Simulation summary

- BiCa2PRb2 in P4mm: r2SCAN shifted to the HSE06 gap+SOC computed onset above band gap 0.32 eV, onset of direct absorption at 10 per μm 2.29 eV, direct absorption at 589 nm 5.8 per μm, efficiency of an ideal solar cell 0.5 μm thick by direct absorption 25.4 %